- m-hafnium dioxide, substitutional Se on the O site, charge +1, spin 1/2, on the O site with 3 Hf at a mean 2.08 Å, about C1 symmetry, nucleus: Hf with 6 O at 2.04 to 2.27 Å and 1 Se at 2.52 Å, 2.52 Å from the atom with the most spin: r2SCAN on HSE06 geometries (remark: this charge is never the stable one; the isotropic part lacks core polarization) ¹⁷⁷Hf isotropic hyperfine parameter a_iso 26.0 MHz, ¹⁷⁷Hf anisotropic hyperfine parameter b (A∥ = a + 2b) 4.93 MHz